First-principles data

According to r²SCAN, Cr4ZnAlC2 (P-6m2) has a C 2p orbital occupancy per atom of 3.2 and an occupied C 2p band centre relative to E<sub>F</sub> of -4.94 eV. According to r²SCAN, CePt<sub>3</sub>Si (P4mm) has a Ce 5d orbital occupancy per atom of 2.1, an occupied Ce 5d band centre relative to E<sub>F</sub> of -3.43 eV, a Ce 4f orbital occupancy per atom of 1.2, an occupied Ce 4f band centre relative to E<sub>F</sub> of -0.50 eV, a Pt 5d orbital occupancy per atom of 9.0 and an occupied Pt 5d band centre relative to E<sub>F</sub> of -3.86 eV. According to r²SCAN, VPd<sub>6</sub>Al (P4/mmm) has a V 3d orbital occupancy per atom of 3.6, an occupied V 3d band centre relative to E<sub>F</sub> of -1.99 eV, a Pd 4d orbital occupancy per atom of 9.3, an occupied Pd 4d band centre relative to E<sub>F</sub> of -3.02 eV, an Al 3p orbital occupancy per atom of 1.9 and an occupied Al 3p band centre relative to E<sub>F</sub> of -4.05 eV. According to r²SCAN, Ag<sub>2</sub>CrV<sub>2</sub>S<sub>6</sub> (C2/m) has a S 3p orbital occupancy per atom of 4.6 and an occupied S 3p band centre relative to the VBM of -3.38 eV. According to r2SCAN+rVV10, Rb2AgI3 (Pnma) has a Rb 4p orbital occupancy per atom of 6.0, an occupied Rb 4p band centre relative to the VBM of -10.03 eV, an Ag 4d orbital occupancy per atom of 10, an occupied Ag 4d band centre relative to the VBM of -2.54 eV, an I 5p orbital occupancy per atom of 5.6 and an occupied I 5p band centre relative to the VBM of -1.33 eV. According to r²SCAN, YMgSi<sub>3</sub> (Cmcm) has an Y 4d orbital occupancy per atom of 2.3, an occupied Y 4d band centre relative to E<sub>F</sub> of -2.96 eV, a Si 3p orbital occupancy per atom of 3.1 and an occupied Si 3p band centre relative to E<sub>F</sub> of -4.18 eV. According to r²SCAN, Y<sub>5</sub>Ru<sub>4</sub>In (P4/mmm) has an Y 4d orbital occupancy per atom of 2.0, an occupied Y 4d band centre relative to E<sub>F</sub> of -1.81 eV, a Ru 4d orbital occupancy per atom of 7.5, an occupied Ru 4d band centre relative to E<sub>F</sub> of -1.49 eV, an In 5s orbital occupancy per atom of 1.2 and an occupied In 5s band centre relative to E<sub>F</sub> of -5.56 eV. At the r²SCAN level, AgPdSnSe4 (Imma) shows a Sn 5p orbital occupancy per atom of 2.0, a Se 4p orbital occupancy per atom of 4.5 and an occupied Se 4p band centre relative to E<sub>F</sub> of -3.45 eV. At the r²SCAN level, Y<sub>6</sub>Al<sub>3</sub>O (Cmc2<sub>1</sub>) shows an Y 4d orbital occupancy per atom of 1.9, an occupied Y 4d band centre relative to E<sub>F</sub> of -1.57 eV, an Al 3p orbital occupancy per atom of 2.5, an occupied Al 3p band centre relative to E<sub>F</sub> of -1.72 eV, an O 2p orbital occupancy per atom of 4.8 and an occupied O 2p band centre relative to E<sub>F</sub> of -5.69 eV. According to r²SCAN, ScZrC (P21/c) has a Sc 3d orbital occupancy per atom of 1.7, an occupied Sc 3d band centre relative to E<sub>F</sub> of -1.76 eV, a Zr 4d orbital occupancy per atom of 2.9, an occupied Zr 4d band centre relative to E<sub>F</sub> of -2.10 eV, a C 2p orbital occupancy per atom of 3.4 and an occupied C 2p band centre relative to E<sub>F</sub> of -2.83 eV. According to r²SCAN, Mg<sub>3</sub>Rh<sub>2</sub>Ga<sub>4</sub> (C2/m) has a Rh 4d orbital occupancy per atom of 8.6, an occupied Rh 4d band centre relative to E<sub>F</sub> of -2.75 eV, a Ga 4s orbital occupancy per atom of 1.2, an occupied Ga 4s band centre relative to E<sub>F</sub> of -6.99 eV, a Ga 4p orbital occupancy per atom of 2.6 and an occupied Ga 4p band centre relative to E<sub>F</sub> of -3.57 eV. According to r²SCAN, Ba<sub>3</sub>Ir<sub>2</sub>Sn<sub>4</sub> (C2/m) has a Ba 5p orbital occupancy per atom of 6.0, an occupied Ba 5p band centre relative to E<sub>F</sub> of -13.92 eV, an Ir 5d orbital occupancy per atom of 8.3, an occupied Ir 5d band centre relative to E<sub>F</sub> of -2.39 eV, a Sn 5s orbital occupancy per atom of 1.6 and an occupied Sn 5s band centre relative to E<sub>F</sub> of -7.37 eV. At the r²SCAN level, SrPdPtIn (R3m) shows a Pd 4d orbital occupancy per atom of 9.5, an occupied Pd 4d band centre relative to E<sub>F</sub> of -2.79 eV, a Pt 5d orbital occupancy per atom of 9.2, an occupied Pt 5d band centre relative to E<sub>F</sub> of -2.89 eV, an In 5s orbital occupancy per atom of 1.3 and an occupied In 5s band centre relative to E<sub>F</sub> of -6.04 eV. At the r²SCAN level, HfZrIn (I4mm) shows a Hf 5d orbital occupancy per atom of 2.9, an occupied Hf 5d band centre relative to E<sub>F</sub> of -1.68 eV, a Zr 4d orbital occupancy per atom of 3.0, an occupied Zr 4d band centre relative to E<sub>F</sub> of -1.61 eV, an In 5s orbital occupancy per atom of 1.1 and an occupied In 5s band centre relative to E<sub>F</sub> of -6.22 eV. At the r2SCAN+rVV10 level, InGeTe3 (P21/m) shows an In 5s orbital occupancy per atom of 1.2, an occupied In 5s band centre relative to E<sub>F</sub> of -5.91 eV, an In 5p orbital occupancy per atom of 1.7, a Ge 4s orbital occupancy per atom of 1.7, an occupied Ge 4s band centre relative to E<sub>F</sub> of -7.83 eV and a Ge 4p orbital occupancy per atom of 2.3. At the r2SCAN+rVV10 level, Cs3In2Cl7 (I4/mmm) shows a Cs 5p orbital occupancy per atom of 6.0, an occupied Cs 5p band centre relative to E<sub>F</sub> of -9.28 eV, an In 5s orbital occupancy per atom of 1.3, an occupied In 5s band centre relative to E<sub>F</sub> of -4.48 eV, an In 5p orbital occupancy per atom of 1.1 and a Cl 3p orbital occupancy per atom of 5.6.